Simulation summary

When SnNbTaO₆ [Cm] is calculated with HSE06 hybrid DFT, the enthalpy of formation is -2.49 eV atom⁻¹. We ran PBEsol+D3(BJ) on Ca2CuF8 [C2/m] (remark: doubtful: it includes the strain energy of another functional's geometry) and found that its enthalpy of formation is -2.72 eV atom⁻¹. When V₂BiAlO₈ [P-1] is calculated with r2SCAN meta-GGA, the enthalpy of formation is -2.44 eV atom⁻¹. We ran rev-vdW-DF2 on ordered MoS₀.₇₅Te₁.₂₅ [Cm] and found that its enthalpy of formation is -0.47 eV atom⁻¹. We ran HSE06 hybrid DFT on Zn₂PtY₃ [P-3m1] (remark: doubtful: it includes the strain energy of another functional's geometry) and found that its enthalpy of formation is -0.73 eV atom⁻¹. We ran DFT-LDA on Cu₇Ni₃ [C2/m] (remark: doubtful: it includes the strain energy of another functional's geometry) and found that its enthalpy of formation is 0.04 eV atom⁻¹. We ran SevenNet-l3i5 (machine-learned potential) on lead aluminate [Ama2] and found that its enthalpy of formation is -2.50 eV atom⁻¹. When RhIrTi₄ [P4/mmm] is calculated with optB88-vdW (remark: doubtful: it includes the strain energy of another functional's geometry), the enthalpy of formation is -0.72 eV atom⁻¹. When Hf6GaSb2 [P-62m] is calculated with optB86b-vdW (remark: doubtful: it includes the strain energy of another functional's geometry), the enthalpy of formation is -0.50 eV atom⁻¹. When MgBaS₂ [Pmmn] is calculated with PET-OMat-S (machine-learned potential), the enthalpy of formation is -1.75 eV atom⁻¹. When Al₂Ta₃C [P4₁32] is calculated with r2SCAN meta-GGA, the enthalpy of formation is -0.54 eV atom⁻¹. We ran SevenNet-0 (machine-learned potential) on NiI₃ [R-3] (remark: doubtful: it includes the strain energy of another functional's geometry) and found that its enthalpy of formation is -0.26 eV atom⁻¹. We ran DFT (PBEsol) on Co2PdNi3 [C2/m] and found that its enthalpy of formation is 0.05 eV atom⁻¹. We ran SevenNet-0 (machine-learned potential) on Hf₃NaO₆ [Cm] and found that its enthalpy of formation is -3.11 eV atom⁻¹. When BiSb₂Te₄ [R-3m] is calculated with r2SCAN meta-GGA (remark: doubtful: it includes the strain energy of another functional's geometry), the enthalpy of formation is -0.09 eV atom⁻¹. We ran r2SCAN meta-GGA on IrWNb₆ [Amm2] and found that its enthalpy of formation is -0.23 eV atom⁻¹. We ran PBEsol+D3 on ordered TlAl₀.₅Ga₀.₅Se₂ [I-42m] and found that its enthalpy of formation is -0.68 eV atom⁻¹. When CrInCs₂I₅Cl [I4mm] is calculated with DFT (PBEsol) (remark: not the ground state), the enthalpy of formation is -1.12 eV atom⁻¹. We ran r2SCAN+SOC on TiSiNbGe₃ [C2] (remark: doubtful: it includes the strain energy of another functional's geometry) and found that its enthalpy of formation is -0.39 eV atom⁻¹. When Al₃Y₉SO₂ [P-3m1] is calculated with DFT (PBEsol), the enthalpy of formation is -1.24 eV atom⁻¹. When Sn₂Mg [C2/m] is calculated with r2SCAN meta-GGA (remark: doubtful: it includes the strain energy of another functional's geometry), the enthalpy of formation is 0.05 eV atom⁻¹. When Sn₃TaS₂Se₆ [P2/m] is calculated with HSE06+D3(BJ) (remark: doubtful: it includes the strain energy of another functional's geometry), the enthalpy of formation is -0.55 eV atom⁻¹. When Po₃Se [Im-3m] is calculated with WC, the enthalpy of formation is 0.05 eV atom⁻¹. When Nb3Au [Pm-3n] is calculated with optB88-vdW (remark: doubtful: it includes the strain energy of another functional's geometry), the enthalpy of formation is -0.07 eV atom⁻¹.